- rubidium fluoride (RbF) (Fm-3m, #225), (001) face, 16.4 Å thick layer: GGA-PBEsol (remark: doubtful) calculated electronic band gap 5.73 eV [lab value: bulk RbF (rock salt, Fm-3m): band gap = 10.3 eV (mostly low-temperature values)]
- low kalsilite (AlKO4Si), Sb dopant on a Si site (Sb_Si), 1/6 substitution: PBE0 (remark: doubtful) calculated largest Eg near the Fermi energy 2.678 eV
- BaHf2O6Sr (Fm-3m, #225): GGA-PBEsol calculated electronic band gap 3.58 eV
- Al2GaP2As (Imm2): PET-OMAD-S (machine-learned potential) mean atomic volume 21.1 Å3/atom